DFT results

Formula & Space group & System & Theory & Remark & Result \\
\hline
wurtzite-stannite CCdTS & - & Li substituting for Cd, defect formation energy minimized over growth conditions & r²SCAN with HSE06 band edges & - & formation energy for E_F in the middle of the band gap 0.29 eV \\
Mg2TiO4 & P4122 & (001) surface, ending in half a plane of Mg over O, from the bulk band edges & HSE06 hybrid DFT & - & ionization potential (IP) 7.23 eV \\
m-zirconium dioxide & - & Ca substituting for Zr complexed with Nb substituting for Zr & r2SCAN meta-GGA & - & metastable acceptor ionization energy (0/−1) 0.09 eV \\
corundum (aluminum oxide) & - & Cu interstitial defect & HSE06 hybrid DFT & - & total magnetic moment in charge state +3 2 μB; total magnetic moment in charge state +2 1 μB; total magnetic moment in charge state +1 0 μB \\
monoclinic InSe & C2/m & interstitial H, in the growth that favours it most & r²SCAN+rVV10 with HSE06 band edges & - & formation energy for E_F in the middle of the band gap 1.81 eV \\
β-silicon nitride & - & O interstitial defect & r2SCAN meta-GGA & - & metastable acceptor ionization energy (0/−1) 1.73 eV \\
(10-1) monoclinic Pb2Ti4O9F2 surface & No. 12 & top layer Pb, then O, from the bulk band edges & r2SCAN meta-GGA & - & ionization potential (IP) 5.99 eV \\
monoclinic hafnium molybdate & No. 15 & C substituting for O, Wyckoff position 8f (0.15, 0.16, 0.94), at the chemical potential limit most favorable to the defect & r²SCAN with HSE06 band edges & further charges may be stable & formation energy E_f of the defect with charge +4 for a Fermi level at the top of the valence band -4.24 eV; formation energy E_f of the defect with charge +3 for a Fermi level at the top of the valence band -1.98 eV; formation energy E_f of the defect with charge +2 for a Fermi level at the top of the valence band 0.59 eV; formation energy E_f of the defect with charge +1 for a Fermi level at the top of the valence band 3.50 eV; formation energy E_f of the defect with charge 0 for a Fermi level at the top of the valence band 6.92 eV \\
(001) monoclinic SbAs3Te6 surface & No. 11 & top layer Te, then As, from the bulk band edges & HSE06 hybrid DFT & - & electron affinity χ 4.27 eV \\
α-PbO2-type germania & No. 60 & F substituting for O & HSE06 hybrid DFT & - & donor level (+1/0) above E_v 3.96 eV; donor ionization energy (+1/0) 0.02 eV \\
InGa7O12 & P-1 & Ga and In on each other's sites, charge: 0 & r2SCAN meta-GGA & - & close anti-site pair energy 0.19 eV \\
tetragonal magnesium germanium nitride & No. 122 & vacancy on the Mg sublattice & r²SCAN with HSE06 band edges & further charges may be stable & emission linewidth at room temperature for electron capture by the -1 charge state 0.51 eV \\
ZrTi3N4 & Pm-3m & neutral Ti vacancy, Ti-rich & r2SCAN meta-GGA & - & ΔE_f without atomic relaxation 3.67 eV; ΔM_net 0.0 μB \\
orthorhombic Ta3S2 & No. 39 & dilute solid solution of silicon & r2SCAN meta-GGA & it replaces Ta & enthalpy of solution at saturation 1.07 eV; volume change -7.9 Å³ per solute atom \\
monoclinic AgZnGaTe3 & No. 8 & H interstitial defect & r²SCAN+rVV10 with HSE06 band edges & - & transition level (+1/−1) above E_v 0.49 eV; transition level (+1/−1) below E_c 0.48 eV \\
wurtzite GaN & P63mc & N on Ga's site & r²SCAN with HSE06 band edges & - & emission FWHM at room temperature for hole capture in charge state 0 0.45 eV \\